Computed values

| formula | symmetry | system | method | energy difference ΔE with respect to the unstrained lattice [meV per atom] | average in-plane normal stress (+ tensile, − compressive) [GPa] |
|---|---|---|---|---|---|
| Ag₄Ge₂Zr₃ | #189 | (0001) in-plane biaxial strain of -1% | PET-OMat-S (machine-learned potential) | 1.172 | -1.029 |